Simulation summary

According to WC, the Zr2Pt2AlBi(110) surface (I-42d, tetragonal) (11.2 Å slab) has an E_vac − EF of 3.93 eV. According to HISS, a (100) surface slab of LaTaGe (thickness: approx. 8 Å, indexing: ordered cell, substitution: Sc for outermost La) has a calculated band gap of 0.00 eV. According to HSE, a (010) film of Sc5HfZn6 (about 14 Å thick ({110} on the underlying cubic axes)) has a calculated band gap of 0.00 eV. According to DD-PBE0, HfS3 (P21/m) has a calculated maximum bandgap in the neighbourhood of the Fermi energy of 2.007 eV and a calculated ε(lowest unoccupied) − ε(highest occupied) of 2.007 eV. When it is measured, the optical gap is 2.8 eV (ZrSe3 type, optical absorption). According to HSE, a neutral native Cs interstitial (Cs_{i}) in Cs3PS3 (R3m, rhombohedral) (supercell size: 56 atoms) has a max. displacement of host atoms of 0.706 Å. At the DFT-LDA level, NbCoNiAl (F-43m) shows a density of states within about 0.2 eV of the Fermi energy of 1.166 states/eV per atom, a ⟨vF⟩ of 1.898 10⁵ m/s and a highest spin magnetic moment among all atomic sites of 0.000 μB. According to GAM, Mg4Pt3 (R-3m, rhombohedral) has a formation energy from the elements of -0.42 eV/atom. At the GGA-PBEsol level, Sn incorporated on the Al sublattice (Sn_{Al}) in Rh4Al (I4/m, tetragonal) (25% Sn doping) shows a density of states within about 0.4 eV of the Fermi energy of 0.983 states/eV per atom. At the vdW-DF2 level, a neutral Cu vacancy (V_{Cu}) in YCu6O8Cl (Fm-3m, cubic) (supercell size: 32 atoms) shows a density of states within about 0.4 eV of the Fermi energy of 0.450 states/eV per atom. At the r²SCAN level, the Ag2In3Sn2(100) surface (C2/m, monoclinic) (8.3 Å slab) shows an E_vac − EF of 4.05 eV. At the r²SCAN level, the In3Ga2As4Sb(11-20) surface (R3m, rhombohedral) (4.2 Å slab) shows an ionisation energy of 5.36 eV. At the HISS level, the AgCu9(010) surface (C2/m, monoclinic) (7.2 Å slab) (remark: doubtful: it includes the strain energy of another functional's geometry) shows a surface energy per unit area of 1.32 J/m2. At the TM level, the CaYSeS(11-20) surface (R3m, rhombohedral) (7.9 Å slab) (remark: doubtful: it includes the strain energy of another functional's geometry) shows a surface energy per unit area of 1.13 J/m2. According to GGA-PBEsol, La incorporated on the Ba sublattice (La_{Ba}) (14-fold site) in Ba4SrInAl5 (P-6m2, hexagonal) (1 out of 12) (remark: doubtful) has a ΔE_sub of -0.46 eV. According to r2SCAN+D3(BJ)-ATM, Zr2Se (P63/mmc, hexagonal) has a density of states within about 0.4 eV of the Fermi energy of 0.550 states/eV per atom. At the MACE-MPA-0 (machine-learned potential) level, BaLaBi (I4/mmm, tetragonal) shows a volume of 39.9 Å³ per atom. At the HSE level, the SrGaAlSe4(101) surface (P4/nbm, tetragonal) (4.8 Å slab) shows a CBM depth below vacuum of 2.96 eV. According to TASK, a neutral N interstitial in Hf4TiCN4 (I4/m) (30-atom cell) has a density of states within about 0.4 eV of the Fermi energy of 0.300 states/eV per atom. At the DFT-LDA level, ZrCoNiIn (F-43m) shows a magnetization M of 0.13 Bohr magnetons per atom. According to r²SCAN, ordered In0.6Ga0.4P (C2, monoclinic) has a volume of 23.4 Å³ per atom. According to WC, LaPdPt3Al3 (P2/m, monoclinic) (remark: doubtful: it includes the strain energy of another functional's geometry) has a mixing enthalpy with respect to R-3m LaPt4Al3 and R-3m LaPd4Al3 of 22.57 meV atom⁻¹. According to HSE, the In5AlAs3Sb3(010) surface (Amm2, orthorhombic) (8.6 Å slab) (remark: doubtful: it includes the strain energy of another functional's geometry) has a surface energy per unit area of 0.34 J/m2. According to DFT-LDA, a neutral Zn antisite on the Ge site (Zn_{Ge}) (3-fold site) in CaZnGe (P31m, trigonal) (supercell size: 27 atoms) has a density of states within about 0.4 eV of the Fermi energy of 0.256 states/eV per atom. At the DFT-LDA level, a (010) film of Cs2Se (about 10 Å thick, with K for the outermost Cs) shows a CBM depth below vacuum of 1.83 eV.